Calculated properties

Calculations on tin at the platinum position (Sn$_{\mathrm{Pt}}$) in alpha-Pt$_{2}$Si (1 in 16) with rev-vdW-DF2 yield a density of states within about 0.4 eV of the Fermi energy of 0.382 states/eV per atom.